Simulation summary

r2SCAN+rVV10 predicts that Cs$_3$Al$_{11}$O$_{18}$ (P2$_1$/m, #11) has a mean surface energy of the equilibrium shape of 0.57 J/m², a share of the equilibrium shape on its main form of face of 70 %, a flatness of the equilibrium shape of 4.48, an elongation of the equilibrium shape of 1.08, a sphericity of the equilibrium shape of 0.62 and a formation energy of a 5 nm particle of -3.041 eV per atom.
HSEsol predicts that NaMg$_{16}$Zn$_{15}$HTe$_{31}$ (Cm, #8) has a net magnetic moment of 0.0 μB per atom.